DFT results

Crystal	Space group	Method	Result
monoclinic CrAgF4	P21/c	r²SCAN+U	b-axis electron effective mass 1.6 m_e; m_e* along c 1.7 m_e
CdPuF5	C2/c	r²SCAN	theoretical band gap 1.14 eV